1. ordered SrTe0.1S0.1Se0.8 [Cmmm]: HSE heat of formation -2.22 eV/atom
2. HfRhSi [Pnma]: MS0 calculated band gap 0.00 eV
3. SrPtIn [P2_13], (001) facet, 14.0 Å film: vdW-DF3-opt1 D(E) averaged from about 0.2 eV below to about 0.2 eV above EF 0.503 states/eV per atom
4. Mg2MnSe3 [Imm2], (100) surface, 4.2 Å film: GGA-PBEsol (remark: not the ground state) E_surf 0.43 J/m^2
5. Sc5Pd4Al, (101)-oriented film, about 10 Å thick ({510} on the underlying cubic axes): GGA-PBEsol work function 3.81 eV
6. KAgC2 [P4/mmm], (110) facet, 14.9 Å film: TASK E_vac − E_CBM 1.60 eV
7. SnTe3 [P4/nmm], (100) facet, 11.0 Å film: r²SCAN calculated band gap 0.00 eV
8. SrRhO6I [P312]: HISS+SOC me* 0.79 m0
9. MgCu4Bi [F-43m]: BEEF-vdW heat of formation -0.02 eV/atom
10. MgIrZn [Imma], gold incorporated on the iridium sublattice (AuIr), 12.5% Au: HSE D(E) averaged from about 0.4 eV below to about 0.4 eV above EF 0.330 states/eV per atom
11. FeCo4 [I4/m], (100) surface, 9.4 Å film: HSE work function 4.04 eV
12. Rh3Ga2Al2 [R-3m]: HISS+SOC D(E) averaged from about 0.2 eV below to about 0.2 eV above EF 0.385 states/eV per atom
13. TiMoTe4 [P-3m1], As substituting for Te (site 1 of 4), 1 in 24: SCAN D(E) averaged from about 0.4 eV below to about 0.4 eV above EF 0.332 states/eV per atom
14. CoPt6In [Pmmm], Fe substituting for Co, 1 in 4: r²SCAN D(E) averaged from about 0.4 eV below to about 0.4 eV above EF 0.722 states/eV per atom, degree of spin polarisation around EF 3.33 %, M_tot per cell 1.51 Bohr magnetons, largest atomic spin magnetic moment 3.595 Bohr magnetons
15. Hf4AlC2Se [P-6m2], neutral selenium-on-carbon antisite (SeC), 32-atom cell, from the pure elements: r²SCAN formation energy E_f 2.32 eV
16. HgInTeI [P3m1]: r2SCAN+D3(BJ) arithmetic mean of the Voigt and Reuss shear moduli 10.19 GPa, VRH-averaged elastic modulus E 26.00 GPa, C11 43.48 GPa, C12 13.28 GPa, C13 10.68 GPa, C33 24.82 GPa